Calculated properties

- AsCuNa2S4 [I-4, #82]: DFT-r2SCAN absolute value of the nuclear quadrupole coupling constant of arsenic 12.3 MHz, maximum arsenic nuclear quadrupole resonance (NQR) frequency 6.15 MHz, S-site Vzz 21.0 ×10²¹ V/m², electric field gradient asymmetry η at the sulfur nucleus 0.14, absolute value of the nuclear quadrupole coupling constant of sulfur 35.2 MHz, maximum sulfur nuclear quadrupole resonance (NQR) frequency 17.6 MHz
- AsMgRbS3 [P2_1/m, #11]: r2SCAN+rVV10 absolute value of the nuclear quadrupole coupling constant of arsenic 124 MHz, maximum arsenic nuclear quadrupole resonance (NQR) frequency 61.9 MHz, Mg-site Vzz 0.80 ×10²¹ V/m², electric field gradient asymmetry η at the magnesium nucleus 0.33, absolute value of the nuclear quadrupole coupling constant of magnesium 3.85 MHz, maximum magnesium nuclear quadrupole resonance (NQR) frequency 1.13 MHz
- Sr2PdAg3In4 [P-4m2]: DFT-r2SCAN absolute value of the nuclear quadrupole coupling constant of palladium 56.0 MHz, maximum palladium nuclear quadrupole resonance (NQR) frequency 16.8 MHz
- LaMnInS3 [Pnma]: DFT-r2SCAN absolute value of the nuclear quadrupole coupling constant of manganese 38.4 MHz, maximum manganese nuclear quadrupole resonance (NQR) frequency 10.7 MHz, In-site Vzz -6.28 ×10²¹ V/m², electric field gradient asymmetry η at the indium nucleus 0.04, absolute value of the nuclear quadrupole coupling constant of indium 117 MHz, maximum indium nuclear quadrupole resonance (NQR) frequency 19.5 MHz
- As2CaCu4 [P4_2/mnm, #136]: DFT-r2SCAN absolute value of the nuclear quadrupole coupling constant of copper 5.56 MHz, maximum copper nuclear quadrupole resonance (NQR) frequency 2.78 MHz, As-site Vzz -14.0 ×10²¹ V/m², electric field gradient asymmetry η at the arsenic nucleus 0.58, absolute value of the nuclear quadrupole coupling constant of arsenic 105 MHz, maximum arsenic nuclear quadrupole resonance (NQR) frequency 55.6 MHz
- ordered Rb0.5K0.5HgCl3 [C2/c, #15]: r2SCAN+rVV10 absolute value of the nuclear quadrupole coupling constant of potassium 2.68 MHz, maximum potassium nuclear quadrupole resonance (NQR) frequency 1.39 MHz
- K4ZnBi2 [C2221]: r2SCAN+rVV10 absolute value of the nuclear quadrupole coupling constant of bismuth 269 MHz, maximum bismuth nuclear quadrupole resonance (NQR) frequency 44.6 MHz
- B2GdOs [Pnma, #62]: DFT-r2SCAN absolute value of the nuclear quadrupole coupling constant of boron 0.258 MHz, maximum boron nuclear quadrupole resonance (NQR) frequency 0.145 MHz
- Ba2Cu2FeO6 [C2/m, #12]: r2SCAN+U absolute value of the nuclear quadrupole coupling constant of copper 20.9 MHz, maximum copper nuclear quadrupole resonance (NQR) frequency 12.0 MHz, Fe-site Vzz -1.32 ×10²¹ V/m², electric field gradient asymmetry η at the iron nucleus 0.24
- CaIn2Mg [P4/mmm, #123]: DFT-r2SCAN absolute value of the nuclear quadrupole coupling constant of magnesium 1.25 MHz, maximum magnesium nuclear quadrupole resonance (NQR) frequency 0.375 MHz, In-site Vzz -6.58 ×10²¹ V/m², electric field gradient asymmetry η at the indium nucleus 0.87, absolute value of the nuclear quadrupole coupling constant of indium 123 MHz, maximum indium nuclear quadrupole resonance (NQR) frequency 19.2 MHz
- IIn2MnO8 [Cmmm, #65]: DFT-r2SCAN absolute value of the nuclear quadrupole coupling constant of indium 174 MHz, maximum indium nuclear quadrupole resonance (NQR) frequency 28.8 MHz, I-site Vzz 5.50 ×10²¹ V/m², electric field gradient asymmetry η at the iodine nucleus 0.54, absolute value of the nuclear quadrupole coupling constant of iodine 91.5 MHz, maximum iodine nuclear quadrupole resonance (NQR) frequency 26.1 MHz
- ordered SrZn2In0.5Ga1.5 [P-4m2, #115]: DFT-r2SCAN absolute value of the nuclear quadrupole coupling constant of indium 175 MHz, maximum indium nuclear quadrupole resonance (NQR) frequency 29.1 MHz
- HfNi5Ge [P4/mmm]: DFT-r2SCAN absolute value of the nuclear quadrupole coupling constant of germanium 15.7 MHz, maximum germanium nuclear quadrupole resonance (NQR) frequency 2.61 MHz
- Ti4NiSb2 [I4/mcm]: DFT-r2SCAN absolute value of the nuclear quadrupole coupling constant of nickel 6.01 MHz, maximum nickel nuclear quadrupole resonance (NQR) frequency 3.00 MHz, Sb-site Vzz -3.81 ×10²¹ V/m², electric field gradient asymmetry η at the antimony nucleus 0.43, absolute value of the nuclear quadrupole coupling constant of antimony 50.0 MHz, maximum antimony nuclear quadrupole resonance (NQR) frequency 14.5 MHz
- Al2O5V [Cmcm, #63]: r2SCAN+U absolute value of the nuclear quadrupole coupling constant of vanadium 14.2 MHz, maximum vanadium nuclear quadrupole resonance (NQR) frequency 3.01 MHz
- HLaO [P4/nmm, #129]: DFT-r2SCAN absolute value of the nuclear quadrupole coupling constant of hydrogen 0.0046 MHz, maximum hydrogen nuclear quadrupole resonance (NQR) frequency 0.0039 MHz